Simulation summary

## monoclinic Pt$_6$Cu$_5$LiO$_{12}$(013) surface in P2/m, no. 10, slab: large
r²SCAN results
adsorption energy of H2O by r2SCAN: -1.38 eV
adsorption energy of NH3 by r2SCAN: -2.08 eV
adsorption energy of H2O less that of NH3 by r2SCAN: 0.70 eV